Calculated properties

Compound  Space group  System  Theory  Remark  Result
germanium monotelluride  #160  polar rhombohedral structure, in tension along [0001], other stresses relaxed  r2SCAN meta-GGA  -  stored elastic energy at 8.8% elongation 11.2 meV/atom; stored elastic energy at 10% elongation 13.7 meV/atom; stored elastic energy at 11% elongation 15.7 meV/atom; stored elastic energy at 12.5% elongation 18.8 meV/atom; stored elastic energy at 15% elongation 23.8 meV/atom
isolated system of one neutral osmium atom and one neutral gold atom  -  lowest electronic state found, head-on collision, vs. center-of-mass energy  scalar-relativistic PBE0  not checked against measurements  internuclear separation at closest approach for E = 300 eV 1.015 Å; internuclear separation at closest approach for E = 1000 eV 0.780 Å; internuclear separation at closest approach for E = 3000 eV 0.589 Å
aqueous cleavage of the Ge-Ge bond of GeH2(GeH3)-GeH3 (a cluster model of germanium) by HF with acetic acid  -  1 M pre-complexed etchant, +3 explicit H2O, direct reaction, no adduct formed  r2SCAN-D4/SMD//B3LYP-D4  this method missed its lab check  ΔG of the reactant complex vs. separated reactants (25 °C) 28.4 kJ mol⁻¹; free energy of activation (ΔG‡) measured from the separate reactants for Ge-Ge bond rupture accompanied by Ge-F bond formation and 2 hydrogen transfers at 25 °C 151.9 kJ mol⁻¹; ΔG$_{PC}$ relative to isolated reactants (T = 25 °C) 39.4 kJ mol⁻¹
polar o-Hf$_{0.5}$Zr$_{0.5}$O$_{2}$ with 18.8% of the cations replaced by Sb and 4.69% of the O sites left vacant as compensation  -  fully relaxed Hf$_{13}$Zr$_{13}$Sb$_{6}$O$_{61}$ supercell, one special quasi-random structure  GGA-PBEsol  not checked against measurements; uncertain, as one strain is very soft  Hill-averaged bulk modulus 161 GPa; isotropic aggregate shear modulus, (G$_{V}$ + G$_{R}$)/2 79 GPa
cubic yttrium(III) oxide  #206  N replacing O, charge +3, spin 1, about C1 symmetry, nucleus: O with 4 Y at 2.28 to 2.31 Å, 2.88 Å from the atom with the most spin  HSE06 hybrid DFT  this charge is never the stable one  principal component of A(¹⁷O) with the smallest absolute value 0.05 MHz; intermediate-magnitude principal value of the ¹⁷O hyperfine tensor 0.08 MHz; largest-magnitude principal value of the ¹⁷O hyperfine tensor -8.38 MHz; core-polarization contribution to the ¹⁷O isotropic hyperfine coupling constant 2.18 MHz
isolated system of one neutral oxygen atom and one neutral chromium atom  -  pair potential normalized to the Coulomb repulsion of the bare nuclei, lowest electronic state obtained  scalar-relativistic r2SCAN  not checked against measurements  φ(r = 0.125 Å) 0.430; φ(r = 0.15 Å) 0.376; φ(r = 0.2 Å) 0.287; φ(r = 0.25 Å) 0.222; φ(r = 0.3 Å) 0.176; φ(r = 0.35 Å) 0.143
N_O defect in a-In-Zn-O (In/Zn = 2/1)  -  O site originally coordinated by three In at 2.11, 2.14 and 2.16 Å and one Zn at 2.39 Å  DD-PBE0  a learned potential made the glass; not checked against measurements, and a related check on crystals missed; a single hole may be bound too weakly; one site in one model  trap depth E$_{c}$ − E$_{t}$ (+1/0) 0.48 eV; trap depth E$_{c}$ − E$_{t}$ (0/−1) 0.15 eV; trap level E$_{t}$ − E$_{v}$ (+1/0) 2.11 eV; trap level E$_{t}$ − E$_{v}$ (0/−1) 2.44 eV
gaseous Hf(O)H2⁻  -  doublet, anion of: dihydridooxohafnium  ωB97X-D3(BJ)  -  E$_{ZPE}$ 0.319 eV